DFT results

With DFT-r2SCAN, we obtain for LiAgAl2Se4 (I-4, No. 82) a B/G ratio of 2.51, a longitudinal speed of sound of 4.20 km s⁻¹, a transverse acoustic velocity of 2.14 km s⁻¹, a mean sound speed of 2.40 km s⁻¹, a Debye characteristic temperature of 248 K and a minimal lattice thermal conductivity (k_min) of 0.57 W/(m K).

With DFT-r2SCAN, we obtain for CaNiIn6 (P4/mmm, No. 123) a volume per atom of 24.3 Å3/atom.